DFT results

tetragonal Li6S2Se (I4/mmm), (001) biaxial strain, ε = -1.5% by MN12-SX → calculated lowest direct bandgap 4.224 eV
tetragonal HgMg2Se4Zn (I-42m) by HISS+SOC → calculated lowest direct bandgap 2.402 eV, harmonic mean of the directional hole effective masses 0.357 m_e
monoclinic CaO8P2Si (C2/m) by DFT-HSE06 → calculated lowest direct bandgap 7.802 eV
Cd5Zn3Se4Te4 (R3m) by HSEsol → calculated lowest direct bandgap 0.754 eV
rhombohedral BN4PSi (R3) by DFT-r2SCAN → calculated lowest direct bandgap 5.251 eV
BaHOCl (P63mc) by r2SCAN+D3(BJ) → calculated lowest direct bandgap 5.585 eV
cubic AlHfIrMg (F-43m) by HSE03 → calculated lowest direct bandgap 1.797 eV, harmonic mean of the directional hole effective masses 0.575 m_e
RbLiGa2S4 (I-4), +3% biaxial strain in the (100) plane by DFT-HSE06 → calculated lowest direct bandgap 3.366 eV, total energy per atom referenced to zero strain 6.914 meV atom⁻¹, mean biaxial stress (tension positive) 1.475 GPa
tetragonal Al2InLi3S6 (I-4), at the lattice parameters of Li3InAl2Se6 by DD-r2SCANH → calculated lowest direct bandgap 4.754 eV
Al3AsSb2 (I-4m2), +1.5% uniaxial strain along [001] by DFT-HSE06 → calculated lowest direct bandgap 1.591 eV
Zn2Hg2SeTe3 (P3m1), -1.6% biaxial strain in the (10-10) plane by HISS → calculated lowest direct bandgap 0.657 eV, total energy per atom referenced to zero strain 4.548 meV atom⁻¹, mean biaxial stress (tension positive) -1.496 GPa
tetragonal As5Ga6Sb (P-4m2) by GW (G0W0 from HSE06) → calculated lowest direct bandgap 1.366 eV